First-principles data

Compound, Space group, Case, Functional, Remark, Result
rhombohedral ZnTi(SO₄)₃, #161, conduction-band electrons, HSE06 + SOC, -, Seebeck coefficient at 300 K (doping 1e+18 per cm³) -728 μV/K; Seebeck coefficient at 300 K (doping 1e+19 per cm³) -530 μV/K; Seebeck coefficient at 300 K (doping 1e+20 per cm³) -331 μV/K; Seebeck coefficient at 300 K (doping 1e+21 per cm³) -133 μV/K
monoclinic Ta₃SBr₇, #8, -, r2SCAN+rVV10 and r2SCAN, signs depend on the cell's orientation, piezoelectric strain coefficient (d11) -1.2 pC/N; piezoelectric strain coefficient (d12) 1.3 pC/N; piezoelectric strain coefficient (d13) -0.4 pC/N; piezoelectric strain coefficient (d15) -4.1 pC/N; piezoelectric strain coefficient (d24) -6.2 pC/N; piezoelectric strain coefficient (d26) 2.7 pC/N
orthorhombic NaOsO₃, #62, at 600 K, DFT (r2SCAN), -, lattice thermal conductivity within one 100 nm grain (a) 4.0 W/(m K); lattice thermal conductivity within one 100 nm grain (b) 3.9 W/(m K); lattice thermal conductivity within one 100 nm grain (c) 4.0 W/(m K)
cubic SnV₂O₇, #205, -, hybrid DFT (HSE06), -, electronic permittivity 3.30; refractive index 1.82; birefringence 0.000; reflectance below the gap 0.084; electronic polarisability 17.5 Å³ per formula unit